Calculated properties

## Ba3Al4 [Immm, No. 71]
PET-MAD-S 1.6 (machine-learned potential) results
ΔEf: -0.24 eV per atom

## Ni3GeTe2 [P6_3/mmc, No. 194]
HSE06+D3(BJ) results
remark: doubtful: it includes the strain energy of another functional's geometry
ΔEf: -0.34 eV per atom

## Ti4Ir3 [P6_3/m, No. 176]
r²SCAN results
ΔEf: -0.79 eV per atom

## Ag5Cu3 [Pmm2, No. 25]
HSE06 results
remark: doubtful: it includes the strain energy of another functional's geometry
ΔEf: 0.06 eV per atom